Formula; Theory; Calculated minimum direct band gap [eV]
alpha-quartz-type gallium orthoarsenate; HSE06@PBE; 5.105